Compound & Symmetry & Functional & Result \\
\hline
CS2 & Pa-3 & rVV10 & formation energy 1.45 eV per atom \\
TiNbAlC & P6$_{3}$mc, No. 186 & WC & density of states within about 0.4 eV of the Fermi level 0.354 states/eV per atom \\